Simulation summary

Q: What does r2SCAN+rVV10 with HSE06 band edges give for the SrY2O4(001)/cubic C(110) heterojunction?
A: The valence band offset (SrY2O4 relative to C) is -0.885 eV and the conduction band offset (SrY2O4 relative to C) is -0.889 eV.